Calculations on FeBr2 in C2/m, no. 12 with r2SCAN+U+rVV10 and HSE06 yield an ωLO,max of 241 cm-1.
Calculations on AgInSiS4 in I-4, no. 82 with r²SCAN yield an ωLO,max of 552 cm-1.